r²SCAN gives Ni<sub>2</sub>FeSi (P4/mmm) a L* of 85, a CIELAB a* (+ red, − green) of -3, a colour coordinate b* of 6 and a chroma C* of 7.